We ran PBEsol+D3(BJ) on Ba7SrGe4As8 (P1) and found that its mixing energy relative to Ba2GeAs2 and Sr2GeAs2 in the P21/c structure is 2.528 meV per atom.